DFT results

SnGeSTe [#160]; DFT (PBEsol); lowest optical phonon frequency at Γ (imaginary shown as negative) 71.34 cm-1
Hf2ZrNbO8 [Pmm2], +1% uniaxial strain along [100]; DFT (PBEsol); unit-cell parameter a 3.591 Å; b lattice parameter 3.536 Å; c 10.18 Å; ρ_calc 8.592 g/cm³; avg. NN distance rNN 2.057 Å; shortest Zr–neighbor distance in the first coordination shell 2.067 Å
ordered In0.5Al0.5Sb [#115], -0.5% uniaxial strain along [100]; PBE+D3(BJ); V/N 32.1 Å³/atom
GdN [Fm-3m], +1% biaxial strain in the (110) plane; DFT (PBE); lowest optical phonon frequency at Γ (imaginary shown as negative) 73.58 cm-1
Ca3HfZr2O9 [#65]; SevenNet-l3i5 (machine-learned potential); lowest optical phonon frequency at Γ (imaginary shown as negative) -170.1 cm-1
BaSrRu2O6 [Fm-3m], -1% biaxial strain in the (111) plane; DFT (PBEsol); V/N 12.2 Å³/atom
zinc-blende FeN [#216], +1.6% uniaxial strain along [110]; DFT (PBEsol); D(E) averaged from about 0.2 eV below to about 0.2 eV above EF 0.652 states/eV per atom; ⟨vF⟩ 3.660 10⁵ m/s; total energy per atom referenced to zero strain 1.803 meV/atom; tension-positive uniaxial stress 3.829 GPa
HfZrNbN3 [#156]; DFT (PBE); D(E) averaged from about 0.4 eV below to about 0.4 eV above EF 0.353 states/eV per atom
NbMo [#65], +1.5% biaxial strain in the (100) plane; r2SCAN meta-GGA; lowest optical phonon frequency at Γ (imaginary shown as negative) 192.6 cm-1
rock-salt VC, +1% biaxial strain in the (001) plane; DFT (PBEsol); lowest optical phonon frequency at Γ (imaginary shown as negative) 540.2 cm-1
AgCoO2 [#123], at 8 GPa; SCAN (remark: not the ground state); net magnetization 0.75 μB per atom
Ba3HfTi2O9 [#65], +2% uniaxial strain along [100], other dimensions held; DFT (PBE); avg. NN distance rNN 2.189 Å; shortest Hf–neighbor distance in the first coordination shell 2.054 Å; largest Hf–ligand distance in the first coordination shell 2.126 Å